DFT-LDA predicts that an atomically thin sheet of Sb$_{2}$Te$_{3}$ (R$\bar{3}$m) (layer number N = 1) has an electron affinity of 4.48 eV.
RPBE predicts that the (11$\bar{2}$0) surface of TiSiC$_{2}$ (P3m1) (6.5 Å slab) has an electron affinity of 3.24 eV.